Computed values

monoclinic Sn5Te6 (C2/m, No. 12), (110) facet, 6.2 Å thick by HSE → work function φ 4.67 eV
Co5GeSi4 (P4/m), (110) surface, 13.6 Å film by BEEF-vdW → work function φ 4.82 eV
CaY3, (0001)-oriented film, thickness ≈ 11 Å, indexed as {0001} in the underlying hexagonal cell, Sr substituted for the outermost Ca by SG4 → work function φ 3.06 eV
VHfTaC3 (I4mm), (100) surface, 4.7 Å film by r²SCAN → work function φ 3.97 eV
tetragonal Mo2NiRh (I4/mmm, No. 139), (100) facet, 7.5 Å thick by GGA-PBEsol → work function φ 4.47 eV
Nb2Pt2SeS3Te4, sheet by rSCAN (remark: doubtful) → work function φ 4.64 eV
aluminium diboride (AlB2), (11-20)-oriented film, ca. 8 Å thick, outermost aluminum exchanged for scandium by GGA-PBEsol → work function φ 3.80 eV
Hf3Ti3Ge2Si (P-62m), (10-10) surface, 6.0 Å film by r²SCAN → work function φ 3.88 eV
tetragonal MgMnSi (P4/nmm, No. 129), (100) facet, 5.7 Å thick by DFT-LDA → work function φ 4.22 eV
CoGe4Ir2, (110)-oriented film, ~10 Å thick, indexed on the ordered crystal's axes by DFT-LDA → work function φ 4.93 eV
rhombohedral C2TiV2 (R-3m, No. 166), (11-20) facet, 5.9 Å thick by HSE03 → work function φ 3.49 eV
tetragonal Au2EuGe2 (I4/mmm, No. 139), (100) facet, 6.6 Å thick by GGA-PBEsol → work function φ 4.23 eV
rhombohedral CuRu3Ta2Ti2 (R3m, No. 160), (11-20) facet, 4.4 Å thick by r²SCAN → work function φ 4.33 eV
ZrTiMn4, (10-10) film, about 12 Å thick by r²SCAN → work function φ 3.55 eV
orthorhombic Mg2Rh (Cmcm, No. 63), (001) facet, 13.4 Å thick by HISS → work function φ 3.48 eV
Ni2Zr2Ge3 (Cmcm), (110) surface, 7.6 Å film by HSE → work function φ 3.55 eV